DFT-r2SCAN gives ScPtCuTl [F-43m] a DOS near E_F (about ±0.2 eV) of 0.480 states/eV per atom and a Fermi-surface average of v_F of 6.102 10⁵ m/s. DFT (LDA) gives Co2Ga2Se5 [P-3m1] (at 1.5 GPa) (remark: doubtful) a DOS near E_F (about ±0.2 eV) of 0.530 states/eV per atom. SevenNet-0 (machine-learned potential) predicts that RhAg3Cu4 [P2/m] (remark: without LO-TO splitting) has a highest Γ-point phonon frequency of 238 cm⁻¹. DFT-r2SCAN gives Cd2GeSe4 [Aem2] a V/N of 27.3 Å³/atom.